Computed values

CuFeOSe (P3m1, #156), point defect Cl_Se, Cl doping level: 11.1% by PBE (remark: not the ground state) -> D(E) averaged from about 0.4 eV below to about 0.4 eV above EF 0.703 states/eV per atom, spin polarization near the Fermi level -51.15 %, total spin moment ms of the cell 38.25 Bohr magnetons, maximum site-projected spin moment 3.308 Bohr magnetons